rutile GeO₂ in P4₂/mnm, point defect Tc(Ge), charge 0, spin 3/2, about D2h symmetry, nucleus: Tc with 6 O at 1.97 to 1.98 Å, part of the defect and with the most spin by DD-PBE0 on HSE06 geometries (remark: transition-metal guests' couplings missed their lab check; the orbital term is left out, and may be large) → a_iso for technetium-99 -339 MHz, ⁹⁹Tc dipolar hyperfine constant b (A∥ = a + 2b) -5.65 MHz
corundum (Al₂O₃), point defect Tc(Al), charge -1, spin 1/2, about C3 symmetry, nucleus: Tc with 6 O at 2.07 to 2.10 Å, part of the defect and with the most spin by r²SCAN on HSE06 geometries (remark: transition-metal guests' couplings missed their lab check; the orbital term is left out, and may be large) → a_iso for technetium-99 -385 MHz, ⁹⁹Tc dipolar hyperfine constant b (A∥ = a + 2b) 90.9 MHz